Formula & Space group & Theory & Result & experiment \\
\hline
Sc5Zr3N8 & R-3m & DFT-r2SCAN & density 5.46 g/cm3; decomposition energy (negative if stable) 3 meV per atom; atomization energy per atom 6.84 eV per atom; total density of states (TDOS) at EF 0.21 per eV per atom & - \\
Fe9Co2 & C2/m & DFT-r2SCAN & density 8.11 g/cm3; decomposition energy (negative if stable) 19 meV per atom; atomization energy per atom 4.76 eV per atom; total density of states (TDOS) at EF 0.49 per eV per atom & - \\
monoclinic TaLiSiO5 & #14 & DFT-r2SCAN & density 5.15 g/cm3; decomposition energy (negative if stable) -12 meV per atom; atomization energy per atom 6.54 eV per atom & - \\
tetragonal Be2Ta3 & #127 & r²SCAN+rVV10 & density 13.33 g/cm3; decomposition energy (negative if stable) -3 meV per atom; atomization energy per atom 6.75 eV per atom; total density of states (TDOS) at EF 0.69 per eV per atom & density 13.27 g/cm³ (X-ray density) \\
monoclinic Sn2BaS3 & #11 & r²SCAN+rVV10 & density 4.84 g/cm3; decomposition energy (negative if stable) -10 meV per atom; atomization energy per atom 4.27 eV per atom & Sn2BaS3 (β, orthorhombic): density 4.819 g/cm³ (powder, experimental, below X-ray density) \\
chalcopyrite SnMgAs2 & - & rev-vdW-DF2 & density 4.33 g/cm3; decomposition energy (negative if stable) 4 meV per atom & - \\
TiTaMo & C2/m & DFT-r2SCAN & density 10.76 g/cm3; decomposition energy (negative if stable) 6 meV per atom; atomization energy per atom 6.19 eV per atom; total density of states (TDOS) at EF 0.90 per eV per atom & - \\
ZrGe & Pnma & DFT-r2SCAN & density 7.23 g/cm3; decomposition energy (negative if stable) -25 meV per atom; total density of states (TDOS) at EF 0.17 per eV per atom & - \\